compound  case  functional  remark  result
non-crystalline SiCN hydrogenated to 39 at.% H (cell formula Si$_{36}$N$_{22}$C$_{28}$H$_{54}$)  reaction Si-N + H2S → Si-SH + H-N of one molecule with one Si-N bond, single representative site, bond length 1.81 Å, nearest neighbors 1 H, 1 N and 2 C for the attacked Si and 3 Si for the leaving N, Si–N–Si angles of 109° and 123° with the breaking bond  PBE0-D3(BJ) on r²SCAN+rVV10 geometries  barely checked against measurements; the glass is a bond-switching model; probably about 0.2 eV too low, to judge by coupled cluster on molecules; includes a lasting rearrangement of the glass  energy of the transition state with respect to the separated reactants (free molecule and glass) 1.09 eV
amorphous SiN:H network in which H makes up 20% of the atoms (Si$_{44}$N$_{62}$H$_{26}$ cell)  reaction Si-H + NH3 → Si-NH2 + H2 of one molecule with one Si-H bond, for one typical Si–H bond of length 1.46 Å, with Si bound to 1 H and 3 N and the departing H bound to 1 Si  rev-vdW-DF2 on r²SCAN+rVV10 geometries  barely checked against measurements; the glass is a bond-switching model; probably about 0.2 eV too low, to judge by coupled cluster on molecules  energy of the transition state with respect to the separated reactants (free molecule and glass) 1.84 eV; activation barrier ΔE‡ referenced to the molecule's most stable precursor state at the bond 2.57 eV
borophosphosilicate glass with three B and two P to 14 Si (modelled as Si28B6P4O75)  reaction P=O + NH3 → P(NH2)-OH of one molecule with one P=O bond, at one 1.46 Å bond picked for a low product, with the attacked P bonded to 4 O, and the double bond's O to 1 P  r²SCAN+rVV10  barely checked against measurements; the glass is a bond-switching model; probably about 0.2 eV too low, to judge by coupled cluster on molecules  energy of the transition state with respect to the separated reactants (free molecule and glass) 1.96 eV
bare W(110) slab  reaction HfCp(NMe2)3 → Hf(C5H5)(NMe2)2* + NMe2* (HfCp(NMe2)3 = (cyclopentadienyl)tris(dimethylamido)hafnium) at a full inhibitor layer of butanal (bound by butanal → C4H7O* + ½ H2; 4.0 per nm²), 1.48 nm² supercell  rev-vdW-DF2//r²SCAN+rVV10  not checked against measurements; from a constrained structure, not a true saddle; the inhibitors move aside, over an unknown barrier  transition-state energy referenced to the reactants at infinite separation 3.33 eV; reaction barrier from the adsorbed state 3.88 eV; ΔE$_{TS}$, inhibited minus uninhibited surface, each at its best site 5.71 eV
amorphous Al$_2$O$_3$ surface bearing 7.2 OH groups per nm²  reaction [C3H7O]* + Mo(CO)6 → [C3H7O]Mo(CO)5* + CO at a full inhibitor layer of isopropanol (bound by iPrOH + OH* → C3H7O* + H2O; 3.6 per nm²), less one molecule per cell,, 1.11 nm² supercell  optB88-vdW//r²SCAN+rVV10  not checked against measurements; one patch of a glass that a learned potential made; the slab has a lower form  transition-state energy referenced to the reactants at infinite separation 0.53 eV; reaction barrier from the adsorbed state 1.37 eV; reaction energy with the products still adsorbed, referenced to the separated reactants 0.21 eV; reaction energy including product desorption, relative to the separated reactants 0.23 eV
bare Mo(110) slab  reaction [C2H3N3]* + Mo(CO)6 → [C2H3N3]Mo(CO)5* + CO at a full inhibitor layer of 1,2,4-triazole (bound by triazole → C2H3N3*; 2.6 per nm²), 1.54 nm² supercell  rev-vdW-DF2//r²SCAN+rVV10  not checked against measurements; from a constrained structure, not a true saddle  transition-state energy referenced to the reactants at infinite separation 0.50 eV; reaction barrier from the adsorbed state 0.98 eV
clean TiN(100) surface  reaction Ru(EtCp)(dmpd) → Ru(EtCp)* + dmpd* (Ru(EtCp)(dmpd) = (2,4-dimethylpentadienyl)(ethylcyclopentadienyl)ruthenium) at a full inhibitor layer of acetic acid (bound by AcOH → C2H3O2* + ½ H2; 5.6 per nm²), 1.78 nm² supercell  r²SCAN+rVV10  not checked against measurements; from a constrained structure, not a true saddle  transition-state energy referenced to the reactants at infinite separation 6.57 eV; ΔE$_{TS}$, inhibited minus uninhibited surface, each at its best site 6.49 eV
Cu2O(100) with 5.6 bridging OH per nm² (a model of copper's native oxide)  reaction O-H* + Ru(tmm)(CO)3 → O-Ru(CO)3(tmm·H)* (Ru(tmm)(CO)3 = tricarbonyl(trimethylenemethane)ruthenium) at a full inhibitor layer of aniline (bound by aniline + OH* → C6H6N* + H2O; 4.2 per nm²), less one molecule per cell,, 1.43 nm² cell  r²SCAN+rVV10  not checked against measurements; from a constrained structure, not a true saddle  transition-state energy referenced to the reactants at infinite separation 1.13 eV; reaction barrier from the adsorbed state 1.81 eV; ΔE$_{TS}$, inhibited minus uninhibited surface, each at its best site 0.94 eV
phosphosilicate glass with one P to eight Si (modelled as Si32P4O74)  reaction P=O + NH3 → P(NH2)-OH of one molecule with one P=O bond, at one 1.45 Å bond picked for a low transition state and for a low product, with the attacked P bonded to 4 O, and the double bond's O to 1 P  rev-vdW-DF2 on r²SCAN+rVV10 geometries  barely checked against measurements; the glass is a bond-switching model; probably about 0.2 eV too low, to judge by coupled cluster on molecules  energy of the transition state with respect to the separated reactants (free molecule and glass) 1.21 eV
hydroxylated monoclinic ZrO2(-111), with 4.5 bridging OH per nm²  reaction O-H* + Ru(EtCp)2 → O-Ru(EtCp)* + EtCpH (Ru(EtCp)2 = bis(ethylcyclopentadienyl)ruthenium) at a full inhibitor layer of trimethoxy(propyl)silane (bound by Si(nPr)(OMe)3 + H* → SiC5H13O2* + CH4O; 2.3 per nm²), 1.33 nm² cell  rev-vdW-DF2//r²SCAN+rVV10  not checked against measurements; from a constrained structure, not a true saddle  transition-state energy referenced to the reactants at infinite separation 4.29 eV; reaction barrier from the adsorbed state 4.86 eV; ΔE$_{TS}$, inhibited minus uninhibited surface, each at its best site 3.41 eV
a-MoO$_3$ with 4.1 OH/nm² (Mo native oxide model)  reaction O-H* + Hf(MeCp)2Me(OMe) → O-Hf(MeCp)2Me* + MeOH (Hf(MeCp)2Me(OMe) = methoxo(methyl)bis(methylcyclopentadienyl)hafnium), 1.46 nm² supercell  HSE06-D3(BJ)//r²SCAN+rVV10  r2SCAN+rVV10 missed its lab check on barriers; from a constrained structure, not a true saddle; one patch of a glass that a learned potential made  transition-state energy referenced to the reactants at infinite separation -0.83 eV
amorphous HfO$_2$ surface bearing 6.7 OH groups per nm²  reaction O-H* + HfCp2Cl2 → O-Hf(C5H5)Cl2* + CpH (HfCp2Cl2 = dichlorobis(cyclopentadienyl)hafnium) at a full inhibitor layer of bis(dimethylamino)dimethylsilane (bound by SiMe2(NMe2)2 + H* → SiC4H12N* + C2H7N; 1.7 per nm²), less one molecule per cell,, 1.19 nm² supercell  r²SCAN+rVV10  not checked against measurements; from a constrained structure, not a true saddle; one patch of a glass that a learned potential made  transition-state energy referenced to the reactants at infinite separation 0.90 eV; reaction barrier from the adsorbed state 2.22 eV; ΔE$_{TS}$, inhibited minus uninhibited surface, each at its best site 1.61 eV
amorphous TiO2 with 4.1 OH per nm²  reaction MoCl5 → MoCl4* + Cl* at a full inhibitor layer of acetylacetone (enol) (bound by Hacac + OH* → C5H7O2* + H2O; 2.0 per nm²), 1.46 nm² cell  optB88-vdW//r²SCAN+rVV10  not checked against measurements; from a constrained structure, not a true saddle; one patch of a glass that a learned potential made; the top may be a constrained point on the way into the layer  transition-state energy referenced to the reactants at infinite separation -1.01 eV; ΔE$_{TS}$, inhibited minus uninhibited surface, each at its best site 0.29 eV
amorphous SiO$_2$ surface bearing 4.1 OH groups per nm²  reaction Ru(chd)(CO)3 → Ru(chd)(CO)2* + CO (Ru(chd)(CO)3 = tricarbonyl(1,3-cyclohexadiene)ruthenium) at a full inhibitor layer of bis(dimethylamino)dimethylsilane (bound by SiMe2(NMe2)2 + H* → SiC4H12N* + C2H7N; 2.1 per nm²), less one molecule per cell,, 1.45 nm² supercell  optB88-vdW//r²SCAN+rVV10  not checked against measurements; one patch of a glass that a learned potential made; the reference layer relaxed to a lower form; the slab has a lower form  transition-state energy referenced to the reactants at infinite separation 0.58 eV; reaction barrier from the adsorbed state 1.52 eV; ΔE$_{TS}$, inhibited minus uninhibited surface, each at its best site 0.00 eV; reaction energy with the products still adsorbed, referenced to the separated reactants 0.35 eV; reaction energy including product desorption, relative to the separated reactants 0.67 eV
bare Ru(0001)  reaction [C6H17N2Si]* + Ru(EtCp)(NC4H4) → EtCp* + [C6H17N2Si]Ru(NC4H4)* (Ru(EtCp)(NC4H4) = (ethylcyclopentadienyl)(pyrrolyl)ruthenium) at a full inhibitor layer of bis(dimethylamino)dimethylsilane (bound by SiMe2(NMe2)2 → SiC6H17N2* + ½ H2; 1.9 per nm²), 1.57 nm² cell  optB88-vdW//r²SCAN+rVV10  not checked against measurements; from a constrained structure, not a true saddle  transition-state energy referenced to the reactants at infinite separation 3.22 eV; reaction barrier from the adsorbed state 4.11 eV
bare Cu(111) slab  reaction [C4H9S]* + HfCp2Cl2 → Cl* + [C4H9S]Hf(C5H5)2Cl (HfCp2Cl2 = dichlorobis(cyclopentadienyl)hafnium) at a full inhibitor layer of butanethiol (bound by BuSH → C4H9S* + ½ H2; 6.1 per nm²), less one molecule per cell,, 1.48 nm² supercell  rev-vdW-DF2//r²SCAN+rVV10  not checked against measurements; an inhibitor lifts off the surface, over an unknown barrier; from a constrained structure, not a true saddle  transition-state energy referenced to the reactants at infinite separation 2.84 eV; reaction barrier from the adsorbed state 3.38 eV